Computed values

CuGaSi2N4 [Pc, monoclinic] / r²SCAN / volume: 10.1 Å³/atom
copper scandium oxide (Cu4Sc4O9) [P21/m, monoclinic] / r2SCAN+U / volume: 12.2 Å³/atom
ZnGa(CN2)N [Pmn21, orthorhombic] / r2SCAN+rVV10 / volume: 11.5 Å³/atom
LaSbAs2 [Cm, monoclinic] / r2SCAN+rVV10 / volume: 26.3 Å³/atom
TiGe3N5 [R-3m, rhombohedral] / r²SCAN / volume: 11.4 Å³/atom
Th3P4-type Ti3N4 [I-43d] / r²SCAN / volume: 9.1 Å³/atom
LaIBr2 [P21/m, monoclinic] / r2SCAN+rVV10 / volume: 33.3 Å³/atom
zirconium ruthenium oxide (ZrRu2O7) [P21, monoclinic] / r2SCAN+rVV10 / volume: 10.8 Å³/atom